Compound, Symmetry, Case, Theory, Remark, Substitution energy [eV]
Pb2SeTe, Pm, "Bi substituting for Te (site 3 of 3), 1 in 6", PET-MAD-S 1.6 (machine-learned potential), -, 1.33
Sn2SiGe3, "Pmm2, No. 25", "Bi at the Ge position (next to 2 Ge and 2 Si), 1 in 12", HSE06 hybrid DFT, doubtful: it includes the strain energy of another functional's geometry, 1.00
Ni2B, "I4/mcm, No. 140", "Te at the B position, 1 in 8", DFT-LDA, doubtful: it includes the strain energy of another functional's geometry, 4.07
LaPtSn2, "P21/m, No. 11", "K at the La position (15-fold site), 1 in 8", r2SCAN meta-GGA, doubtful, 2.19
La2IrAu3Al4, "C222, No. 21", "Ag at the Au position (4-fold site), 1 in 9", PET-OMat-S (machine-learned potential), -, 0.79
Y2PtPd3In2, P3m1, "Ge substituting for In (next to 6 Pd), 1 in 8", N12, doubtful: it includes the strain energy of another functional's geometry, -0.12
RbK2I3, "Immm, No. 71", "Cs at the K position, 1 in 10", DFT (PBEsol), doubtful: it relaxed to a cell whose proportions differ from the given one's by over 8%, -0.10
PtInF6, C2/m, "Ge substituting for In, 1 in 4", MACE-MPA-0 (machine-learned potential), doubtful: it includes the strain energy of another functional's geometry, 0.38
IrPdNi2Si2, "P4mm, No. 99", "Bi at the Si position (next to 1 Ir, 4 Ni and 4 Pd), 1 in 8", DFT (PBEsol), -, 3.11
FePt6Cu, "P4/mmm, No. 123", "Co at the Fe position, 1 in 4", SevenNet-0 (machine-learned potential), -, 0.69
LaRhSi, "P213, No. 198", "Sn at the Si position, 1 in 8", AM05, doubtful: it includes the strain energy of another functional's geometry, 0.87
Rh3Bi2Se2, "C2/m, No. 12", "Cl at the Se position, 1 in 8", r²SCAN+SOC, doubtful: it includes the strain energy of another functional's geometry, 0.02
Al7P6As, "Imm2, No. 44", "Mg at the Al position (site 1 of 4), 1 in 14", HSE06 hybrid DFT, doubtful: it includes the strain energy of another functional's geometry, 1.68
CsSnSb, "P3m1, No. 156", "Bi at the Sb position, 1 in 9", DFT (PBEsol), -, 0.16
V5Si3, "P63/mcm, No. 193", "As at the Si position, 1 in 12", DFT-LDA, doubtful: it includes the strain energy of another functional's geometry, 0.02
Ag2In2GeSe6, "Cc, No. 9", "vanadium at the Ge position, 1 in 4", DFT-LDA, doubtful: it includes the strain energy of another functional's geometry, -0.35